First-principles data

compound	space group	case	method	remark	result
TaMoAsP	Imm2	on the lattice of TaNbAsP	r2SCAN	-	electronic density of states near the Fermi level (within about 0.2 eV) 0.382 states/eV per atom; Fermi-surface average of v_F 4.725 10⁵ m/s; orientationally averaged ρλ figure of merit 17.00 10⁻¹⁶ Ω m²
InAl3S4	P63mc	-	PET-MAD-S 1.6+D3(BJ) (machine-learned potential)	-	formation energy per atom -0.97 eV per atom
CNTiV	R3m	at p = 5 GPa	GFN1-xTB (tight binding)	without LO-TO splitting	top zone-centre optical mode 583 cm⁻¹
HfO6Sn2	P-31m	+2.4% strain applied along the [0001] axis	LDA	-	strain energy 2.905 meV/atom; tension-positive uniaxial stress 3.293 GPa